Calculated properties

formula; symmetry; system; method; remark; result
wurtzite GaN; P63mc; interstitial Ni, charge +1, spin 1/2, about Cs symmetry, nucleus: Ga with 4 N at 1.90 to 2.04 Å and 1 Ni at 2.38 Å, 2.38 Å from the atom with the most spin; HSE06; the sign means little, as η is near 1; "quadrupole coupling eQVzz/h of ⁶⁹Ga 28.3 MHz; field-gradient asymmetry η 0.98"
β-Ga2O3; C2/m; Si on Ga's site next to a vacancy of Ga, charge -1, spin 1/2, on the Ga site with 4 O at a mean 1.84 Å and the Ga site with 4 O at a mean 1.84 Å, about Cs symmetry, nucleus: Ga with 4 O at 1.84 Å, 4.24 Å from the atom with the most spin; HSE06; this charge is never the stable one; "quadrupole coupling eQVzz/h of ⁶⁹Ga 18.1 MHz; field-gradient asymmetry η 0.81; net spin on the atom (in its Voronoi cell) 0.004 electrons; net s spin on the atom (in its PAW sphere) 0.001 electrons; net p spin on the atom (in its PAW sphere) 0.004 electrons; net d spin on the atom (in its PAW sphere) 0.002 electrons"
indium gallium zinc oxide; P2/m; vacancy-Sn pair (v(Zn)–Sn(Ga)), Ga and Zn ordered in rows, charge 0, spin 1/2, about C1 symmetry, nucleus: Ga with 5 O at 1.86 to 2.18 Å, 4.46 Å from the atom with the most spin; HSE06; this charge is never the stable one; "quadrupole coupling eQVzz/h of ⁶⁹Ga 16.1 MHz; field-gradient asymmetry η 0.22; net spin on the atom (in its Voronoi cell) 0.000 electrons"